* tetragonal Sr2TiO3F2 (P4/nmm): HSE06+BSE binding energy Eb of the lowest-energy direct exciton 1.044 eV, EX (lowest bright state) 3.666 eV, refractive index at 589 nm including excitonic effects 1.913
* Ru2C (Pnnm), on the lattice of Co2C: PBEsol+DMFT largest screened d-shell local moment in the paramagnetic phase 0.108 μB, maximum instantaneous local moment of a d shell 1.539 μB, quasiparticle mass renormalization 1.148
* tetragonal TiZr4 (I4/m): HSEsol average volume per atom 21.5 Å³/atom
* rhombohedral HgZn3S3Te (R3m), uniaxial strain ε = +1.6% along [1-100]: DFT-PBEsol average volume per atom 22.6 Å³/atom
* monoclinic In3Al3GaSbAs6 (Cm): DFT-HSE06 formation enthalpy -0.43 eV/atom
* orthorhombic MgZnSiO4 (Cmc21): r2SCAN+D4 average volume per atom 8.7 Å³/atom
* monoclinic Rb3Ag2AuCl6 (C2/m), with the lattice vectors of K3Ag2AuCl6: DFT-r2SCAN (remark: without LO-TO splitting) highest optical phonon frequency at Γ 355 cm-1
* hexagonal V4InGeN2 (P-6m2): DFT-HSE06 calculated energy gap 0.00 eV